First-principles data

LaYCu2O4(11-20) surface (#164), 9.2 Å thick film by vdW-DF3-opt2 (remark: doubtful: it includes the strain energy of another functional's geometry) -> surface energy γ 0.94 J m-2
YOs2Si2 (I4/mmm), (100) surface, 8.2 Å film by r2SCAN+SOC (remark: doubtful: it includes the strain energy of another functional's geometry) -> surface energy γ 2.58 J m-2
rutile vanadium dioxide(1 0 1) surface (#136), 4.8 Å thick film by HSE03 (remark: doubtful: it includes the strain energy of another functional's geometry) -> surface energy γ 0.87 J m-2
LaCu2 (I41/amd), (110) surface, 12.7 Å film by r²SCAN -> surface energy γ 1.03 J m-2
MnFe4Co(11-20) surface (#156), 4.9 Å thick film by GGA-PBEsol (remark: doubtful: the cells may differ in a second way, such as a distortion that only some of them made, so their differences needn't come from the stated change) -> surface energy γ 3.27 J m-2
TiPd8(0 0 1) surface (#139), 7.7 Å thick film by GGA-PBEsol -> surface energy γ 2.02 J m-2
CaHgBr2(11-20) surface (#166), 6.2 Å thick film by r²SCAN -> surface energy γ 0.27 J m-2
SrZn2(10-10) surface (#194), 10.0 Å thick film by HSE12s (remark: doubtful: it includes the strain energy of another functional's geometry) -> surface energy γ 0.50 J m-2
Ca3IrAl3Si2 (P-62m), (10-10) surface, 11.8 Å film by PET-OMAD-S (machine-learned potential) -> surface energy γ 1.09 J m-2
RuRh2Pt(1 1 0) surface (#99), 7.6 Å thick film by TM (remark: doubtful: it includes the strain energy of another functional's geometry) -> surface energy γ 3.08 J m-2
Sc3BiTe2(1 1 0) surface (#139), 8.8 Å thick film by TM (remark: doubtful: it includes the strain energy of another functional's geometry) -> surface energy γ 0.53 J m-2
Sr2Ti2As2OF2(1 0 0) surface (#139), 6.0 Å thick film by PET-OMat-S (machine-learned potential) -> surface energy γ 0.93 J m-2